Computed values

With r2SCAN, we obtain for ordered Ga0.75Al0.25As0.5Sb0.5 (P3m1, trigonal) (remark: without LO-TO splitting) a highest zone-center phonon frequency of 354 cm-1.

Calculations on Ga2Ir3Zn (P4/mmm, tetragonal) with r2SCAN yield a volume of 13.7 Å³/atom.